Computed values

Within r2SCAN meta-GGA, tetragonal Ga2 Pd1 S4 (I4/m) is found to have a crystallographic density D_x of 4.19 g/cm3, an energy above the convex hull of competing phases of 21 meV per atom and a crystal binding energy relative to isolated atoms of 3.78 eV/atom.

Within optB88-vdW, tetragonal Cu1 Na1 S1 (P4/nmm) is found to have a crystallographic density D_x of 3.89 g/cm3.

Within r2SCAN meta-GGA, hexagonal Cl2 Li1 Lu1 (P63/mmc) (without spin polarization) is found to have a crystallographic density D_x of 5.48 g/cm3 and a crystal binding energy relative to isolated atoms of 3.78 eV/atom.

Within r2SCAN+U, triclinic Fe5 Li4 Mo1 O10 (P-1) is found to have a crystallographic density D_x of 4.88 g/cm3 and an energy above the convex hull of competing phases of 29 meV per atom.

Within GGA-PBE, vacancy-ordered double perovskite rubidium hexachlorotitanate(IV) (Fm-3m) is found to have a crystallographic density D_x of 2.66 g/cm3, an energy above the convex hull of competing phases of -59 meV per atom and a crystal binding energy relative to isolated atoms of 3.57 eV/atom. In experiments on it, the density is 2.92 g/cm³ (298 K).

orthorhombic Au1 Eu2 H1 Pd5 (Pmmm) was studied in r2SCAN meta-GGA, where its crystallographic density D_x equals 11.61 g/cm3, its energy above the convex hull of competing phases equals 49 meV per atom, its crystal binding energy relative to isolated atoms equals 3.98 eV/atom and its density of states at the Fermi energy equals 1.14 per eV per atom.

Within GGA-PBE, rhombohedral B3 C3 Sc1 (R3c) (without spin polarization) is found to have a crystallographic density D_x of 3.49 g/cm3, a crystal binding energy relative to isolated atoms of 6.59 eV/atom and a density of states at the Fermi energy of 0.11 per eV per atom.

Within r2SCAN meta-GGA, orthorhombic K2 Te2 Zn1 (Imm2) is found to have a crystallographic density D_x of 3.60 g/cm3, an energy above the convex hull of competing phases of 102 meV per atom and a crystal binding energy relative to isolated atoms of 2.49 eV/atom.